r2SCAN+rVV10 predicts that the 121Sb Mössbauer spectrum of rhombohedral KNa2SbI6 (R3) has a Sb Mössbauer isomer shift with respect to InSb of -8.55 mm/s, a signed quadrupole coupling constant (QCC) of Sb of 0.18 mm/s, a main component Vzz of the EFG tensor at Sb of -0.40 ×10²¹ V/m² and an electric field gradient asymmetry η at the antimony nucleus of 0.00.